Simulation summary

At the r2SCAN+D3(BJ) level, trigonal ZrSe$_2$O$_6$ (P$\bar{3}$m1) ((0001) biaxial strain, ε = -3%) shows a calculated E$_g$ (direct) of 4.350 eV. At the r2SCAN level, monoclinic VPt$_4$ (C2/m) shows a volume per atom of 14.8 Å³/atom. According to HSE06, rhombohedral Be$_2$BO$_3$H (R$\bar{3}$c) ((0001) biaxial strain, ε = +1.5%) has a lattice parameter a of 4.502 Å, a c of 23.20 Å, a volumetric mass density of 1.905 g/cm3, a mean nearest-neighbour (NN) spacing of 1.411 Å, a min. Be–1NN distance of 1.457 Å and a longest Be–X distance (X = first-shell neighbor) of 1.637 Å. At the SevenNet-0+D3(BJ) (machine-learned potential) level, monoclinic CdBiO$_2$F (P2$_1$/m) shows a bulk modulus B of 39 GPa.